Computed values

* Al1 Co6 Ge5 (Cmmm, #65): hybrid DFT (HSE06) computed E_gap 0.00 eV
* C1 O2 Sn6 (P-31m, #162): HISS computed E_gap 0.00 eV
* Ga4 Sc1 Y3 (Im-3m, #229): hybrid DFT (HSE06) computed E_gap 0.00 eV
* C2 Se1 Sn4 Te1 (P-6m2, #187), pressure: 6 GPa: hybrid DFT (HSE06) computed E_gap 0.00 eV
* Co4 Ru1 Zr1 (F-43m, #216), under biaxial strain of -1% in the (001) plane: DFT (r2SCAN) computed E_gap 0.00 eV
* Bi1 Cr1 Sb1 (C2/m, #12): rev-vdW-DF2 (remark: doubtful: it relaxed to a cell whose proportions differ from the given one's by over 8%) computed E_gap 0.00 eV
* Si5Te6 (C2/m), on the lattice of Si5Se6: DFT (r2SCAN) computed E_gap 0.00 eV
* C16H11N3 (P-1, #2), pressure: 1 GPa: SCC-DFTB+LJ (tight binding) computed E_gap 2.33 eV
* Mo2 Nb1 Se4 Te2 (P-6m2, #187), uniaxial strain ∥ [11-20]: +1.6%, transverse dimensions constant: HSE06+D3(BJ) computed E_gap 0.00 eV
* Al1 Ga1 Rh2 Ti2 (P-6m2, #187): hybrid DFT (HSE06) computed E_gap 0.00 eV
* hafnium monosilicide (F-43m, #216): MS-PBEl computed E_gap 0.30 eV
* Cu2 Ga2 S1 Te3 (Pc, #7), P1 ordering, 42% unlike pairs: AK13 computed E_gap 0.68 eV